Computed values

formula, symmetry, system, functional, remark, result
hafnium zirconate, Pc, "Sr-W pair (Sr_{Hf}–W_{Hf}), polar orthorhombic phase, Hf and Zr in alternate (001) planes, charge +1, spin 1/2, about C1 symmetry, nucleus: O with 2 Hf at 2.02 to 2.15 Å and 1 Zr at 2.16 Å, 4.56 Å from the atom with the most spin", HSE, this charge is never the stable one, isotropic ¹⁷O hyperfine coupling a -3.02 MHz; axial ¹⁷O hyperfine coupling b (A∥ = a + 2b) -3.03 MHz; quadrupole coupling eQVzz/h of ¹⁷O 1.58 MHz; field-gradient asymmetry η 0.39; net spin on the atom (in its Voronoi cell) 0.017 electrons; net p spin on the atom (in its PAW sphere) 0.015 electrons
monoclinic HfO2, P21/c, "Ba on Hf's site next to C on O's site, charge +1, spin 1/2, on the O site with 3 Hf at a mean 2.08 Å, about C1 symmetry, nucleus: O with 1 C at 1.40 Å and 3 Hf at 2.23 to 2.40 Å, 1.4 Å from the atom with the most spin", DD-PBE0 on HSE06 geometries, this charge is never the stable one, isotropic ¹⁷O hyperfine coupling a -17.1 MHz; axial ¹⁷O hyperfine coupling b (A∥ = a + 2b) -17.9 MHz; quadrupole coupling eQVzz/h of ¹⁷O -6.71 MHz; net spin on the atom (in its Voronoi cell) 0.101 electrons
monoclinic zirconium(IV) oxide, -, "Ca-Cl pair (Ca_{Zr}–Cl_{O}), charge 0, spin 1/2, on the O site with 3 Zr at a mean 2.09 Å, about C1 symmetry, nucleus: O with 3 Zr at 2.06 to 2.18 Å, 2.44 Å from the atom with the most spin", HSE, this charge is never the stable one, isotropic ¹⁷O hyperfine coupling a -23.2 MHz; axial ¹⁷O hyperfine coupling b (A∥ = a + 2b) -15.2 MHz; net spin on the atom (in its Voronoi cell) 0.087 electrons; net s spin on the atom (in its PAW sphere) 0.003 electrons; net p spin on the atom (in its PAW sphere) 0.078 electrons
alpha-aluminum(III) oxide, R-3c, "substitutional Rh on the Al site, charge -3, spin 1/2, about C1 symmetry, nucleus: O with 3 Al at 1.78 to 1.88 Å, 2.56 Å from the atom with the most spin", DD-PBE0 on HSE06 geometries, this charge is never the stable one, isotropic ¹⁷O hyperfine coupling a -16.8 MHz; axial ¹⁷O hyperfine coupling b (A∥ = a + 2b) -3.17 MHz; quadrupole coupling eQVzz/h of ¹⁷O 2.99 MHz; net spin on the atom (in its Voronoi cell) 0.022 electrons
low quartz (silicon(IV) oxide), -, "substitutional Cd on the Si site, charge +2, spin 2, about C2 symmetry, nucleus: O with 2 Si at 1.59 to 1.63 Å, 2.47 Å from the atom with the most spin, mean of 2 alike", DD-PBE0 on HSE06 geometries, "a lower, rearranged state exists; the ground state is unsure", isotropic ¹⁷O hyperfine coupling a -1.94 MHz; axial ¹⁷O hyperfine coupling b (A∥ = a + 2b) -3.42 MHz; quadrupole coupling eQVzz/h of ¹⁷O -5.33 MHz; net spin on the atom (in its Voronoi cell) 0.069 electrons